compound  space group  system  functional  remark  result
Ag$_2$HgSiSe$_2$Te$_2$  Pm  -3.6% uniaxial strain along [001], other dimensions held  MACE-MPA-0 (machine-learned potential)  -  strain energy per atom 6.961 meV/atom; uniaxial normal stress (compression negative) -2.117 GPa
Zr$_5$SSe$_9$  P3m1  -3% biaxial strain in the (0001) plane, other dimensions held  HSE06+D3  doubtful: two programs disagree under rVV10  strain energy per atom 21.25 meV/atom
BaCu$_2$P$_2$  P4/nmm  +1.5% biaxial strain in the (001) plane  DFT-PBEsol  doubtful  strain energy per atom 3.289 meV/atom
Ru$_2$NiCuAl$_2$  P4mm  +1% uniaxial strain along [100]  MACE-MPA-0 (machine-learned potential)  -  strain energy per atom 0.625 meV/atom; uniaxial normal stress (compression negative) 1.532 GPa
URe$_2$  P6$_3$/mmc  +2% uniaxial strain along [0001]  MACE-MPA-0 (machine-learned potential)  -  strain energy per atom 4.575 meV/atom; uniaxial normal stress (compression negative) 3.962 GPa
Zn2Cd2SSeTe2  Amm2  -2.4% biaxial strain in the (001) plane  Stillinger-Weber (force field)  -  strain energy per atom 8.714 meV/atom; average in-plane normal stress (+ tensile, − compressive) -2.248 GPa
barium zirconate (BaZrO$_3$)  I4/mcm  +4.5% shear strain between [100] and [001]  WC  -  strain energy per atom 7.575 meV/atom; shear stress τ 3.819 GPa
calcium metavanadate (CaV$_2$O$_6$)  C2/m  -2.4% biaxial strain in the (001) plane  DFT-PBEsol  -  strain energy per atom 5.079 meV/atom; average in-plane normal stress (+ tensile, − compressive) -2.101 GPa
Si$_5$Ge$_3$Sn$_2$  Cm  +1.5% uniaxial strain along [001]  GFN1-xTB (tight binding)  -  strain energy per atom 1.910 meV/atom; uniaxial normal stress (compression negative) 1.675 GPa
TiW$_2$Mo$_4$Al  R3m  +2% uniaxial strain along [0001]  PET-OMat-S (machine-learned potential)  -  strain energy per atom 4.307 meV/atom; uniaxial normal stress (compression negative) 4.287 GPa
scandium(III) selenide (Sc$_2$Se$_3$)  Fddd  -1.5% uniaxial strain along [001]  MACE-MPA-0 (machine-learned potential)  -  strain energy per atom 1.524 meV/atom; uniaxial normal stress (compression negative) -1.339 GPa
SrSiO3  Pm-3m  -0.5% biaxial strain in the (001) plane  PET-OMAD-S (machine-learned potential)  -  strain energy per atom 0.547 meV/atom; average in-plane normal stress (+ tensile, − compressive) -1.800 GPa